{"compound": "oxygen-vacancy–hydrogen complex near the interface of o-Hf0.5Zr0.5O2(100) grown on a-SiO2", "system": "1.8 Å into the orthorhombic Hf0.5Zr0.5O2 from interface 2", "method": "DFT (r2SCAN)", "remark": "one site in one model; the passivant doesn't stay bonded at the defect; its depth differs with its charge; the same calculation in HSE06 missed its lab check", "E(+3/+1) − E_v, orthorhombic Hf0.5Zr0.5O2 [eV]": 2.27}
{"compound": "oxygen-vacancy–fluorine complex near the interface of o-Hf0.5Zr0.5O2(100) grown on a-Al2O3", "system": "0.0 Å into the amorphous Al2O3 from interface 1", "method": "TASK", "remark": "one site in one model; the same calculation in HSE06 missed its lab check", "E(+1/-1) − E_v, orthorhombic Hf0.5Zr0.5O2 [eV]": 4.94}